First-principles data

At the DFT (r2SCAN) level, BaCdAsF [P4/nmm] shows an ε(0) of 17.
According to r²SCAN+U, Fe$_{3}$(O$_{2}$)$_{4}$(PO$_{4}$)$_{2}$ [C2/m] has an average phonon frequency of the Fe atoms of 208 cm-1, an average phonon frequency of the P atoms of 619 cm-1 and an average phonon frequency of the O atoms of 444 cm-1.